Simulation summary

gas-phase reaction e + GaH(NH₂) → NH₂⁺ + GaH + 2e by ωB97M-V//ωB97X-D3(BJ) (remark: not checked against measurements) → thermochemical reaction threshold ΔE(0 K) 13.22 eV
gas-phase dissociative ionization e⁻ + SiF(NHMe) → Si(NHMe) + F⁺ + 2 e⁻ by PBE0-D3(BJ)//ωB97X-D3(BJ) (remark: not checked against measurements) → thermochemical reaction threshold ΔE(0 K) 23.53 eV
dissociative ionization of gaseous CHI₃ into CHI₂ + I⁺ + 2 e⁻ by electron impact by r²SCAN-D4//ωB97X-D3(BJ) → thermochemical reaction threshold ΔE(0 K) 12.07 eV
formation of the ReCl⁺/O⁻ ion pair in electron collisions with free ReOCl molecules by ωB97M-V//ωB97X-D3(BJ) (remark: not checked against measurements; includes a large, rough spin-orbit shift) → thermochemical reaction threshold ΔE(0 K) 13.06 eV
gas-phase DEA reaction FeOCl + e⁻ → FeCl + O⁻ by B2GP-PLYP-D3(BJ)//ωB97X-D3(BJ) (remark: not checked against measurements; a ground state's spin is unsure) → thermochemical reaction threshold ΔE(0 K) 3.25 eV
gas-phase ion-pair formation e⁻ + NiCl2(OMe2) → NiCl(OMe2)⁺ + Cl⁻ + e⁻ by r²SCAN-D4//ωB97X-D3(BJ) (remark: not checked against measurements) → thermochemical reaction threshold ΔE(0 K) 7.43 eV
gas-phase dissociative electron attachment e⁻ + CH2(SiMe3)2 → (CH3)2SiCH2Si(CH3)3⁻ + CH3, parent molecule: bis(trimethylsilyl)methane by B2GP-PLYP-D3(BJ)//ωB97X-D3(BJ) (remark: not checked against measurements) → thermochemical reaction threshold ΔE(0 K) 2.89 eV
formation of the SnHBr⁺/H⁻ ion pair in electron collisions with free SnH₂Br molecules by CCSD(T)//ωB97X-D3(BJ) (remark: not checked against measurements) → thermochemical reaction threshold ΔE(0 K) 9.84 eV
reaction Ni(CO)₃(PF₃)(g) + e⁻ → Ni(CO)₂(PF₃)⁻(g) + CO(g) by ωB97M-V//ωB97X-D3(BJ) (remark: not checked against measurements) → thermochemical reaction threshold ΔE(0 K) -0.06 eV
Te(CF₃)⁻ formation from gaseous Te(CF₃)₂ by electron-induced dipolar dissociation with loss of CF₃⁺ by PBE0-D3(BJ)//ωB97X-D3(BJ) (remark: not checked against measurements) → thermochemical reaction threshold ΔE(0 K) 8.61 eV
the gas-phase dissociative electron attachment e⁻ + TaCl2(NH2) → TaCl(NH2)⁻ + Cl by PBE0-D3(BJ)//ωB97X-D3(BJ) (remark: not checked against measurements; a ground state's spin is unsure) → thermochemical reaction threshold ΔE(0 K) 4.13 eV
gas-phase dissociative ionization e⁻ + EtCOOH → CH3CH2CO⁺ + OH + 2 e⁻, parent molecule: propionic acid by ωB97M-V//ωB97X-D3(BJ) → thermochemical reaction threshold ΔE(0 K) 11.38 eV
the gas-phase dissociative ionization e⁻ + HfCp2H → HfCp2 + H⁺ + 2 e⁻ by ωB97M-V//ωB97X-D3(BJ) (remark: not checked against measurements; a ground state's spin is unsure) → thermochemical reaction threshold ΔE(0 K) 16.90 eV
the gas-phase ion-pair formation e⁻ + InMe2Ph → InMePh⁺ + CH3⁻ + e⁻ by PBE0-D3(BJ)//ωB97X-D3(BJ) (remark: not checked against measurements) → thermochemical reaction threshold ΔE(0 K) 8.46 eV
gas-phase ion-pair formation e⁻ + Fe(allyl)2 → Fe(allyl)⁺ + allyl⁻ + e⁻ by PBE0-D3(BJ)//ωB97X-D3(BJ) (remark: not checked against measurements; a ground state's spin is unsure) → thermochemical reaction threshold ΔE(0 K) 9.25 eV
the gas-phase dissociative ionization e⁻ + Mo(C4H6)(CO)3 → Mo(CO)3 + 1,3-C4H6⁺ + 2 e⁻, ligand: butadiene by r²SCAN-D4//ωB97X-D3(BJ) (remark: not checked against measurements) → thermochemical reaction threshold ΔE(0 K) 10.95 eV